[DFT (r2SCAN)] amorphous phase of InGaZnO4 (3 K/ps quench), Zn atom (bonded to 4 O; to 5 O without the defect; 3.12 Å from the defect) at interstitial H (charge -1; as a hydroxyl; nearest metals Ga at 2.6 Å, Ga at 2.6 Å, Zn at 3.1 Å, Zn at 3.1 Å and Zn at 3.2 Å) (remark: such values missed their lab check; a learned potential made the glass; metals trap two of the electrons, and in HSE06 such forms are almost never as stable as charge +1; includes a lasting rearrangement of the glass; the sign means little, as η is near 1): zinc-67 quadrupolar coupling C_Q = -28.9 MHz, EFG tensor asymmetry = 0.95